DFT results

formula  system  functional  remark  effective coordination number in cation layer 1 (counted from the surface, mean of both faces)  effective coordination number in cation layer 2 (counted from the surface, mean of both faces)  effective coordination number in cation layer 3 (counted from the surface, mean of both faces)  effective coordination number in cation layer 4 (counted from the surface, mean of both faces)
8-cation-layer unsupported (100) slab of anatase TiO2 (space group I41/amd)  2×1 cell, with 7 HF taken up on each face per 72 Å² cell  r2SCAN+rVV10  not checked against measurements  5.6  5.9  5.9  6.0